Computed values

| compound | space group | functional | remark | magnetic moment [μB per atom] |
|---|---|---|---|---|
| Cu₄NiK₂F₂ | No. 129 | r²SCAN | the magnetic order is undecided | 0.01 |
| VP₂O₇ | No. 19 | r²SCAN | - | 0.10 |
| BiLiSeI₂ | No. 158 | r2SCAN+D4 | - | 0.00 |
| Ga₂₀AgY₁₁O₄₈ | No. 5 | r2SCANh | - | 0.00 |